Calculated properties

Calculations on Os2GaP in P21 with DFT-r2SCAN yield a calculated VBM–CBM gap of 0.33 eV.

Calculations on tetragonal BiGeSbTe4 in I-4m2, no. 119 with DFT-r2SCAN yield a formation energy of -0.02 eV/atom.